{"compound": "YBaCuCrO5", "space_group": "P4mm", "method": "CHGNet 0.3.0 (machine-learned potential)", "remark": "without LO-TO splitting", "highest zone-center phonon frequency [cm⁻¹]": 504}
{"compound": "FeNi3", "space_group": "Cmmm", "system": "on the lattice of PdNi3", "method": "LAK", "net magnetic moment [μB per atom]": 1.33, "lab value": "unstrained FeNi3 (Cu3Au type, Pm-3m): saturation moment per atom = 1.2 μB (0 K, ordered state)"}
{"compound": "Sc2InBN4", "space_group": "P3m1", "system": "at 8 GPa", "method": "vdW-DF-cx", "theoretical band gap [eV]": 1.36}
{"compound": "AgInFe2Te4", "space_group": "I-42m", "method": "MACE-MPA-0 (machine-learned potential)", "shear modulus (Hill average) [GPa]": 14.32, "Young's modulus (Hill average) [GPa]": 38.66}
{"compound": "ordered In0.5Al0.5N", "space_group": "P4/mmm", "method": "SCAN", "lowest optical phonon at the zone centre (negative if imaginary) [cm⁻¹]": -84.30}
{"compound": "LuTlSe2", "space_group": "R-3m", "method": "GGA-PBEsol", "formation energy [eV per atom]": -1.30}
{"compound": "ordered W0.5Mo0.5S2", "space_group": "P-6m2", "system": "+2.4% biaxial strain in the (0001) plane", "method": "vdW-DF", "volume [Å³ per atom]": 20.5}
{"compound": "MoSSe", "system": "sheet", "method": "revPBE", "remark": "doubtful", "ionization potential [eV]": 5.92}
{"compound": "WCo2Al", "space_group": "Fm-3m", "system": "spins ferromagnetic", "method": "GGA-PBEsol", "formation energy [eV per atom]": -0.18}
{"compound": "W4S3Se5", "space_group": "P3m1", "system": "+0.75% uniaxial strain along [0001]", "method": "GFN1-xTB (tight binding)", "hole mass (harmonic mean over directions) [m_e]": 0.774, "energy relative to the unstrained cell [meV/atom]": 0.248, "uniaxial stress, positive in tension [GPa]": 0.557}
{"compound": "Al2GeSiO7", "space_group": "Cm", "method": "GGA-PBE", "remark": "doubtful", "hole mass (harmonic mean over directions) [m_e]": 1.953}
{"compound": "TiCl3", "system": "freestanding sheet", "method": "GGA-PBE", "work function [eV]": 5.17}